Simulation summary

| Crystal | Space group | Case | Method | Remark | Result |
|---|---|---|---|---|---|
| Sn4Ga2S | C2/m, monoclinic | - | GGA-PBEsol | - | density of electronic states g(E) within roughly 0.2 eV on either side of the Fermi level 0.423 states/eV per atom |
| InTa3Bi5 | P6/mmm, hexagonal | - | r²SCAN | doubtful | density of electronic states g(E) within roughly 0.2 eV on either side of the Fermi level 0.509 states/eV per atom |
| TaS2 | R-3m | +3.6% uniaxial strain along [11-20] | rev-vdW-DF2 | - | density of electronic states g(E) within roughly 0.2 eV on either side of the Fermi level 0.544 states/eV per atom; E_strain 11.06 meV/atom; uniaxial normal stress (compression negative) 5.035 GPa |
| AgCu | P21/m | +1.5% uniaxial strain along [001] | GGA-PBEsol | - | density of electronic states g(E) within roughly 0.2 eV on either side of the Fermi level 0.302 states/eV per atom; E_strain 0.876 meV/atom; uniaxial normal stress (compression negative) 1.352 GPa |
| Ti2Ag | I4/mmm | -0.75% uniaxial strain along [001] | LDA | - | density of electronic states g(E) within roughly 0.2 eV on either side of the Fermi level 0.721 states/eV per atom; Fermi velocity averaged over the Fermi surface 3.192 10⁵ m/s |
| cubic perovskite BaVO3 | - | uniaxial [111] strain of +3%, laterally clamped | LAK | - | density of electronic states g(E) within roughly 0.2 eV on either side of the Fermi level 0.315 states/eV per atom; spin polarisation near the Fermi level 99.98 % |
| half-Heusler MgCuSb | - | (001) in-plane biaxial strain of -1.5% | r²SCAN | - | density of electronic states g(E) within roughly 0.2 eV on either side of the Fermi level 0.102 states/eV per atom; E_strain 3.583 meV/atom; mean in-plane stress σ∥ (positive = tensile) -1.994 GPa |
| SrAuAs | P-6m2, hexagonal | (0001) in-plane biaxial strain of -2.4% | TM | - | density of electronic states g(E) within roughly 0.2 eV on either side of the Fermi level 0.300 states/eV per atom; Fermi velocity averaged over the Fermi surface 4.212 10⁵ m/s; E_strain 18.38 meV/atom; mean in-plane stress σ∥ (positive = tensile) -5.146 GPa |
| CdPbBiSb | I212121 | - | OFR2 | - | density of electronic states g(E) within roughly 0.2 eV on either side of the Fermi level 0.148 states/eV per atom |
| La3Ru2Ge3 | C2/m, monoclinic | (010) in-plane biaxial strain of +2% | r²SCAN | - | density of electronic states g(E) within roughly 0.2 eV on either side of the Fermi level 0.440 states/eV per atom; E_strain 7.201 meV/atom; mean in-plane stress σ∥ (positive = tensile) 2.386 GPa |
| TiTa2Ge6 | C222, orthorhombic | - | revTPSS | - | density of electronic states g(E) within roughly 0.2 eV on either side of the Fermi level 0.277 states/eV per atom |
| Cd2Hg3S2Te3 | Imm2 | at 4.5 GPa | r²SCAN | - | density of electronic states g(E) within roughly 0.2 eV on either side of the Fermi level 0.323 states/eV per atom |
| FeSi-type PtAl | - | - | GGA-PBEsol | - | density of electronic states g(E) within roughly 0.2 eV on either side of the Fermi level 0.202 states/eV per atom |
| In3BP4 | R-3m, rhombohedral | at a pressure of 6 GPa | HSE | doubtful: the k-mesh, or the interpolation on it, may be too coarse | density of electronic states g(E) within roughly 0.2 eV on either side of the Fermi level 0.278 states/eV per atom |
| Y2TaCo2 | Immm | - | GGA-PBEsol | - | density of electronic states g(E) within roughly 0.2 eV on either side of the Fermi level 0.924 states/eV per atom |
| Mo4AuGeC2 | P-6m2, hexagonal | - | HSE | - | density of electronic states g(E) within roughly 0.2 eV on either side of the Fermi level 0.396 states/eV per atom |
| Nb2C | P-3m1, trigonal | (10-10) in-plane biaxial strain of +2.25% | r²SCAN | - | density of electronic states g(E) within roughly 0.2 eV on either side of the Fermi level 0.340 states/eV per atom; Fermi velocity averaged over the Fermi surface 3.713 10⁵ m/s; E_strain 16.46 meV/atom; mean in-plane stress σ∥ (positive = tensile) 8.421 GPa |
| TaW7 | C2/m, monoclinic | +1.6% [100] uniaxial strain | HSE | - | density of electronic states g(E) within roughly 0.2 eV on either side of the Fermi level 0.274 states/eV per atom; E_strain 3.806 meV/atom; uniaxial normal stress (compression negative) 4.421 GPa |
| ReMoSe4 | Cmmm, orthorhombic | - | rMS-RPBEl | - | density of electronic states g(E) within roughly 0.2 eV on either side of the Fermi level 0.578 states/eV per atom |
| SnGePb4 | Cm, monoclinic | - | GGA-PBEsol | - | density of electronic states g(E) within roughly 0.2 eV on either side of the Fermi level 0.215 states/eV per atom |
| Co8NiPt | P3m1, trigonal | - | rMS-RPBEl | - | density of electronic states g(E) within roughly 0.2 eV on either side of the Fermi level 0.708 states/eV per atom; spin polarisation near the Fermi level -58.92 %; largest on-site spin moment 1.874 μ_B |
| TiIr | P4/mmm, tetragonal | -1.6% [001] uniaxial strain | r²SCAN | - | density of electronic states g(E) within roughly 0.2 eV on either side of the Fermi level 0.891 states/eV per atom; Fermi velocity averaged over the Fermi surface 4.393 10⁵ m/s; uniaxial normal stress (compression negative) -3.530 GPa |
| CoIr3Ge2 | P-6m2 | at 8 GPa | LDA | - | density of electronic states g(E) within roughly 0.2 eV on either side of the Fermi level 0.609 states/eV per atom |
| MgMoIr2 | P4/mmm, tetragonal | - | TM | - | density of electronic states g(E) within roughly 0.2 eV on either side of the Fermi level 0.575 states/eV per atom; Fermi velocity averaged over the Fermi surface 5.836 10⁵ m/s |